Computed values

Crystal	System	Method	Remark	Result
Si(100)-(2×1), with one H on each dimer atom	N atom (bonded to 2 H, and to Si of the surface) of intact adsorbed NH2, coverage 0.85 per nm²	PBEsol ΔSCF on r2SCAN+rVV10 geometries	its lab check passed, but had no case like this; at best metastable, as a reacted form is lower; a bond of the surface opens	BE(N 1s) relative to E_vac of the surface prior to adsorption (single-line experimental calibration) 403.03 eV
clean (110) surface of InP	N atom (in C6H18N3Sn; bonded to 2 C and Sn, and to In of the surface; one of 2 alike) of reacted Sn(NMe2)4 (split into C6H18N3Sn (on In) and C2H6N (on P)), coverage 0.68 × 10¹⁴ cm⁻²	HSE06 ΔSCF on r2SCAN+rVV10 geometries	its lab check passed, but had no case like this; other products may be lower	BE(N 1s) relative to E_vac of the surface prior to adsorption (single-line experimental calibration) 402.97 eV
(111) surface of TiN with a full NH overlayer where the next nitrogen layer would lie	surface N atom (bonded to 3 Ti, and to Zr of the adsorbate; level with the adsorbate-free surface's top heavy atom) beside the adsorbed product of the step N-H* + ZrCl4 → N-ZrCl3* + HCl, coverage 1.08 × 10¹⁴ cm⁻²	RPBE ΔSCF on r2SCAN+rVV10 geometries	its lab check passed, but had no case like this; an idealized termination; the product may have lower forms	BE(N 1s) relative to the Fermi edge with single-line experimental calibration 396.01 eV; N 1s chemical shift referenced to the substrate's own N 1s line -1.21 eV
bare NiSi(010), in the setting Pnma, whose b is the shortest axis	N atom (bonded to 2 C and Hf, and to Si of the surface) of intact adsorbed HfCp(NMe2)3, coverage 0.44 per nm²	RPBE ΔSCF on r2SCAN+rVV10 geometries	its lab check passed, but had no case like this; the thin slab distorts; the surface is metastable, as it has a lower form	BE(N 1s) relative to the Fermi edge with single-line experimental calibration 399.56 eV
La₂O₃(0001) (hexagonal, hydroxylated, 10.0 OH/nm²)	N atom (in C8H24N4Ta; bonded to 2 C and Ta; accepting an H bond from O; one of 4 alike) of the adsorbed product of the step O-H* + Ta(NMe2)5 → O-Ta(NMe2)4* + HNMe2, coverage 0.83 × 10¹⁴ cm⁻²	r2SCAN ΔSCF on r2SCAN+rVV10 geometries	its lab check passed, but had no case like this; one of several forms of this termination; the surface is metastable, as it has a lower form; the product may have lower forms; a little less sure, as it converged slowly	BE(N 1s) relative to E_vac of the surface prior to adsorption (single-line experimental calibration) 401.25 eV
bare (0001)-oriented β-Si₃N₄ surface	surface N atom (bonded to 2 Si, and to C of the adsorbate; 0.3 Å below the adsorbate-free surface's top heavy atom) beside intact adsorbed Ru(EtCp)2, coverage 0.67 × 10¹⁴ cm⁻²	r2SCAN ΔSCF on r2SCAN+rVV10 geometries	its lab check passed, but had no case like this; the surface is metastable, as it has a lower form; partly dissociated, with a bond stretched by over 18%	BE(N 1s) relative to E_vac of the surface prior to adsorption (single-line experimental calibration) 402.85 eV; N 1s chemical shift referenced to the substrate's own N 1s line 0.21 eV; initial-state part of BE(N 1s) − BE(substrate N 1s) 0.18 eV; final-state term of ΔE_B(N 1s) relative to the substrate peak 0.03 eV
pristine copper (110) substrate	N atom (in C2H6N; bonded to 2 C, and to 2 Cu of the surface) of the adsorbed product of the step SiMe3(NMe2) → SiMe3* + NMe2*, coverage 0.93 × 10¹⁴ cm⁻²	PBEsol ΔSCF on r2SCAN+rVV10 geometries	its lab check passed, but had no case like this; the product may have lower forms	BE(N 1s) relative to the Fermi edge with single-line experimental calibration 397.92 eV
clean C54-TiSi₂(001)	N atom (bonded to 2 C and Si) of intact adsorbed SiH3(NiPr2), coverage 0.64 × 10¹⁴ cm⁻²	r2SCAN ΔSCF on r2SCAN+rVV10 geometries	its lab check passed, but had no case like this; the thin slab distorts; the surface is metastable, as it has a lower form; a bond of the surface opens	BE(N 1s) relative to the Fermi edge with single-line experimental calibration 397.99 eV
clean (110) surface of GaAs	N atom (bonded to 2 C, and to Ga of the surface) of intact adsorbed Sn(NMe2)4, coverage 0.74 × 10¹⁴ cm⁻²	PBEsol ΔSCF on r2SCAN+rVV10 geometries	its lab check passed, but had no case like this; partly dissociated, with a bond stretched by over 18%	BE(N 1s) relative to E_vac of the surface prior to adsorption (single-line experimental calibration) 403.16 eV
fluorinated monoclinic HfO₂(1̄11) surface (18.3 F/nm²)	N atom (bonded to 2 C and Hf, and to Hf of the surface) of intact adsorbed HfCp(NMe2)3, coverage 0.76 × 10¹⁴ cm⁻²	HSE06 ΔSCF on r2SCAN+rVV10 geometries	its lab check passed, but had no case like this; the surface is metastable, as it has a lower form; a bond of the surface opens	BE(N 1s) relative to E_vac of the surface prior to adsorption (single-line experimental calibration) 405.95 eV
bare a-InGaZnO₄	N atom (in C4H12HfN2; bonded to 2 C and Hf) of the adsorbed product of the step Hf(NMe2)3* → Hf(NMe2)2* + NMe2* (earlier: Hf(NMe2)4 dissociates at its bond to NMe2), coverage 0.86 × 10¹⁴ cm⁻²	PBEsol ΔSCF on r2SCAN+rVV10 geometries	its lab check passed, but had no case like this; one small patch, and a learned potential made the glass; the product may have lower forms	BE(N 1s) relative to E_vac of the surface prior to adsorption (single-line experimental calibration) 403.24 eV
bare GaN(10-10)	surface N atom (bonded to 3 Ga, and to Al of the adsorbate; level with the adsorbate-free surface's top heavy atom) beside intact adsorbed AlMe2Cl, coverage 1.01 per nm²	PBEsol ΔSCF on r2SCAN+rVV10 geometries	its lab check passed, but had no case like this; at best metastable, as a reacted form is lower	BE(N 1s) relative to E_vac of the surface prior to adsorption (single-line experimental calibration) 401.86 eV; N 1s chemical shift referenced to the substrate's own N 1s line -0.22 eV
interface model of orthorhombic Hf₀.₅Zr₀.₅O₂(100) on a-SiO₂	added N atom (bonded to 1 Zr at 1.95 Å and 2 Hf at 2.00 to 2.59 Å; 0.8 Å into the orthorhombic Hf0.5Zr0.5O2 from the interface) at an O vacancy with added N (charge -1; 0.8 Å into the orthorhombic Hf0.5Zr0.5O2 from the interface) in a stack	HSE06 ΔSCF	atoms' shifts narrowly missed their lab check; one small model of the interface; the alloy is an ordered stand-in	core-level N 1s binding energy (from the valence band maximum of orthorhombic Hf0.5Zr0.5O2, calibrated to one measured line) 391.80 eV
AlN(10-10), with one NH2 on each top Al and one H on each top N	surface N atom (bonded to 2 H and Al, and to Mo of the adsorbate; 0.1 Å above the adsorbate-free surface's top heavy atom) beside intact adsorbed MoO2Cl2, coverage 1.08 per nm²	HSE06 ΔSCF on r2SCAN+rVV10 geometries	its lab check passed, but had no case like this	BE(N 1s) relative to E_vac of the surface prior to adsorption (single-line experimental calibration) 402.26 eV; N 1s chemical shift referenced to the substrate's own N 1s line 1.32 eV
(001)-oriented anatase TiO₂ after surface hydroxylation (4.7 × 10¹⁴ terminal OH groups/cm²)	N atom (in C6H18N3Zr; bonded to 2 C and Zr) of the adsorbed product of the step O-H* + Zr(NMe2)4 → O-Zr(NMe2)3* + HNMe2, coverage 0.78 × 10¹⁴ cm⁻²	PBEsol ΔSCF on r2SCAN+rVV10 geometries	its lab check passed, but had no case like this; the real surface's full reconstruction is left out; the product may have lower forms	BE(N 1s) relative to E_vac of the surface prior to adsorption (single-line experimental calibration) 403.17 eV
amorphous SiO₂ with a monoclinic HfO₂(001) overlayer	added N atom (bonded to 1 Si at 1.67 Å and 2 Hf at 2.10 Å; 0.3 Å into the monoclinic HfO2 from the interface) at an O vacancy with added N (charge -1; 0.3 Å into the monoclinic HfO2 from the interface) in a stack	HSE06 ΔSCF	atoms' shifts narrowly missed their lab check; one small model of the interface	core-level N 1s binding energy (from the valence band maximum of monoclinic HfO2, calibrated to one measured line) 392.59 eV
hydroxylated α-cristobalite SiO₂(101) (single silanols, 4.9 OH/nm²)	N atom (in NH; bonded to H, and to O of the surface; accepting an H bond from O) of reacted atomic N (turned into NH (with H from the slab, on O)), coverage 0.61 × 10¹⁴ cm⁻²	r2SCAN ΔSCF on r2SCAN+rVV10 geometries	its lab check passed, but had no case like this; other products may be lower; less sure, as electrons probably drifted into a level that the hole pulls down; about the mean of a spin-split line	BE(N 1s) relative to E_vac of the surface prior to adsorption (single-line experimental calibration) 406.78 eV